potassium triborate (KB3O5) (space group #14) by LDA => a-axis length 9.095 Å, b-axis length 6.584 Å, unit cell dimension c 20.803 Å, lattice angle β 94.58 degrees